First-principles data

Within r2SCAN, ThCu3Al2 (space group Cmmm) is found to have an interband ε2 (0.5 eV) of 55, an interband ε2 (0.75 eV) of 38, an interband ε2 (1 eV) of 34, an interband ε2 (1.25 eV) of 31, an interband ε2 (1.5 eV) of 31 and an interband ε2 (2 eV) of 26.
Within r2SCAN, Y4N2S3 (space group Pnnm) is found to have a gap slope with pressure of 2.1 meV/GPa, a theoretical gap slope with log volume of -0.13 eV, a theoretical least direct gap slope with log volume of -0.39 eV and a hydrostatic bulk modulus of 65.0 GPa.
Within r2SCAN, Y4Ir3Ag (space group R-3m) is found to have a states at Fermi level with spin-orbit coupling of 0.52 per eV per atom.
U2Pd2In (space group P4/mbm) was studied in r2SCAN, where its bulk modulus equals 91 GPa.
Within r²SCAN+rVV10, CsTl2YI6 (space group R3) is found to have a formation energy of -1.26 eV/atom.
EuLuAuTe3 (space group P21/m) was studied in HSE06, where its theoretical band gap equals 0.41 eV.
TaFe2Pd9 (space group P4/mmm) was studied in r2SCAN, where its electrons per atom (filled shells, Ta 5d) equals 3.6, its band centre from the Fermi level (filled shells, Ta 5d) equals -3.55 eV, its electrons per atom (filled shells, Fe 3d) equals 6.3, its band centre from the Fermi level (filled shells, Fe 3d) equals -4.16 eV, its electrons per atom (filled shells, Pd 4d) equals 9.3 and its band centre from the Fermi level (filled shells, Pd 4d) equals -3.08 eV.
Within r2SCAN, EuAuIn4 (space group Cmcm) is found to have a log moment slope with log volume of 0.02 and a hydrostatic bulk modulus of 55.7 GPa.
Within r²SCAN shifted to the HSE06 gap, K3YIn2O6 (space group C2/m) is found to have a refractive index at 589 nm (perpendicular to the ab plane) of 1.83, a refractive index at 589 nm (along a) of 1.91 and a refractive index at 589 nm (along b) of 1.91.
K2AuPO4 (space group P21/m) was studied in r2SCAN, where its mean Bader charge (K) equals 0.87 e, its mean Bader charge (Au) equals 0.40 e, its mean Bader charge (P) equals 3.83 e and its mean Bader charge (O) equals -1.49 e.
Mn2FeGaO6 (space group P1) was studied in r²SCAN+U, where its elastic constant (C44) equals 56.7 GPa, its elastic constant (C55) equals 82.3 GPa, its elastic constant (C66) equals 63.1 GPa, its elastic constant (C14) equals 34.0 GPa, its elastic constant (C15) equals 4.2 GPa and its elastic constant (C16) equals 4.6 GPa.
Within r²SCAN+U, Rb2Co2PaO6 (space group Cm) is found to have an energy above hull of 110 meV/atom, a density of 5.29 g/cm³ and a formation energy with spin-orbit coupling of -2.199 eV/atom.
CaYPtCu (space group F-43m) was studied in r2SCAN, where its states at the Fermi level equals 0.58 per eV per atom.
Within r2SCAN, RuCu5Zn6 (space group Immm) is found to have a unscreened plasma energy of free electrons of 5.32 eV, a least unscreened plasma energy over polarisations of 4.15 eV, a lowest plasmon of 13.48 eV, a plasmonic quality −ε1/ε2 at 633 nm of 0.82, a sunlight absorbed by an opaque piece of 29 % and a daylight through a 10 nm film of 27 %.
La2SiO5 (space group P21/c) was studied in r2SCAN, where its gap slope with pressure equals 7.4 meV/GPa, its theoretical gap slope with log volume equals -0.70 eV and its hydrostatic bulk modulus equals 94.6 GPa.
RbCoCrTe3 (space group P21/m) was studied in r²SCAN+rVV10, where its plasma frequency equals 1.69 eV, its rms Fermi velocity equals 3.48 ×10⁵ m/s, its resistivity times mean free path equals 68.4 ×10⁻¹⁶ Ω m², its lowest plasma frequency equals 0.19 eV, its highest plasma frequency equals 2.35 eV and its resistivity times mean free path along best axis equals 33.0 ×10⁻¹⁶ Ω m².